First-principles data

zircon-type lanthanum vanadate, ISPIN = 1
functional: DFT-r2SCAN
density: 4.62 g cm⁻³
cohesive energy per atom: 6.61 eV/atom

B82-Zr2Al (P6_3/mmc)
functional: DFT-PBEsol
density: 5.81 g cm⁻³
formation energy ΔEcp relative to the most competing phases: 22 meV per atom
DOS at EF: 0.89 per eV per atom
measured: Zr2Al (phase not stated): density = 5.654 g/cm³ (X-ray density)

ilmenite-type lithium metaarsenate
functional: optB86b-vdW
density: 4.47 g cm⁻³
formation energy ΔEcp relative to the most competing phases: -61 meV per atom
measured: LiAsO3 (C2/c): density = 3.66 g/cm³ (single crystal, pycnometry)

lanthanum iridium selenide (La4IrSe3) (Cmmm)
functional: r²SCAN+rVV10
density: 7.23 g cm⁻³
formation energy ΔEcp relative to the most competing phases: 21 meV per atom
cohesive energy per atom: 5.96 eV/atom
DOS at EF: 0.77 per eV per atom